Computed values

| Compound | Symmetry | System | Functional | Remark | Net spin moment of the cell [μB] | Largest spin moment on one atom [μB] |
|---|---|---|---|---|---|---|
| InGaZnO$_{4}$ | R3m | neutral Zn vacancy (VZn), 28-atom cell | DFT-PBE | - | 2 | 0.386 |
| ordered Ga$_{0.5}$Al$_{0.5}$As | P3m1 | neutral H interstitial defect (H$_\text{i}$), 36-atom cell | vdW-DF-cx | doubtful | 0.358 | 0.088 |
| YSc$_{3}$AlN$_{5}$ | Cm | neutral Sc vacancy (VSc) (site 3 of 3), 50-atom cell | r²SCAN+rVV10 | doubtful: the moment doesn't fit the electron count, so bands are partly filled on this k-mesh | 1.685 | 0.452 |
| ordered AlAs$_{0.75}$Sb$_{0.25}$ | P3m1 | neutral As vacancy (VAs) (site 3 of 3), 32-atom cell | DFT-PBEsol | doubtful | 0.323 | 0.018 |
| MoCr2Si6 | C222 | Ta substituting for Mo, 1 in 4 | PW91 | doubtful | 0.481 | 0.084 |
| ordered Mg$_{0.25}$Zn$_{0.75}$O | P$\bar{4}$m2 | N atom occupying an O lattice site (NO) (next to 4 Zn), 1 in 16 | revPBE+D3(BJ) | doubtful | 0.333 | 0.158 |
| PbFCl-type BaHCl | - | neutral Cl vacancy (VCl), 24-atom cell | DFT-PBEsol | - | 1 | 0.015 |
| TaRuSb | F-43m | Mn substituting for Ru, 1 in 8 | DFT-r2SCAN | - | 1 | 1.453 |
| ordered Sc$_{0.5}$Al$_{0.5}$N | P3m1 | C atom occupying a N lattice site (CN) (next to 3 Al and 1 Sc), 1 in 18 | DFT-PBEsol | - | 1 | 0.321 |
| In$_{6}$AsSb$_{5}$ | P$\bar{4}$m2 | Cd atom occupying an In lattice site (CdIn) (site 3 of 3), 1 in 12 | DFT-PBE | doubtful | 0.179 | 0.022 |
| GeCS$_{4}$ | I$\bar{4}$ | In atom occupying a Ge lattice site (InGe), 1 in 5 | DFT-r2SCAN | - | 0.998 | 0.090 |
| HgMnO3 | Pm-3m | neutral Hg-on-Mn antisite, 40-atom cell | PBE+U | - | 22.55 | 2.939 |
| GeSi$_{2}$N$_{4}$ | P2$_{1}$/m | C atom occupying a N lattice site (CN) (site 2 of 4), 1 in 16 | PBE+D3 | - | 0.999 | 0.363 |
| ordered In$_{0.5}$Ga$_{0.5}$Se | P3m1 | Sn atom occupying a Ga lattice site (SnGa) (site 2 of 4), 8.33% Sn | PBE+D3(BJ) | doubtful | 0.251 | 0.044 |
| In3P2As | Imm2 | Si substituting for As, 11.1% Si | PBE+D4 | doubtful | 0.221 | 0.060 |
| Ba$_{2}$F$_{2}$BrCl | P4mm | neutral F vacancy (VF), 24-atom cell | DFT-PBEsol | - | 0.999 | 0.033 |